First-principles data

[r2SCAN+rVV10 on a learned potential's paths] rock-salt CaSe, migration of the selenium interstitial, path: the easiest that leads in all three directions: migration barrier in all three directions = 0.38 eV
[r2SCAN on a learned potential's paths] Sc₆WO₁₂ (R3̄), scandium vacancy migration, ion charge: 3, path: the easiest that leads in all three directions: migration barrier in all three directions = 2.28 eV
[r2SCAN+rVV10 on a learned potential's paths] K2PtCl4 (P4/mmm), K migration by the vacancy mechanism, charge: 1, path: the easiest that leads in all three directions: migration barrier in all three directions = 0.82 eV
[r2SCAN on a learned potential's paths] Rb₂Bi₂(SeO₃)₃F₂ (Cm), rubidium vacancy migration, ion charge: 1, path: the easiest that leads in all three directions: migration barrier in all three directions = 2.93 eV
[r2SCAN on a learned potential's paths] Ca₂GaAlO₅ (Ima2), calcium vacancy migration, ion charge: 2, path: the easiest that leads in all three directions: migration barrier in all three directions = 2.56 eV
[r2SCAN+rVV10 on a learned potential's paths] mitrofanovite Pt₃Te₄ (R3̄m), tellurium vacancy migration, path: the easiest that leads in all three directions: migration barrier in all three directions = 2.77 eV
[r2SCAN on a learned potential's paths] Sr₃SmRhO₆ (R3̄c), migration of the strontium interstitial, ion charge: 2, path: the easiest that leads in all three directions: migration barrier in all three directions = 1.50 eV
[r2SCAN on a learned potential's paths] AgMg₂AlS₄ (I4̄2m), migration of the silver interstitial, ion charge: 1, path: the easiest that leads in all three directions: migration barrier in all three directions = 0.78 eV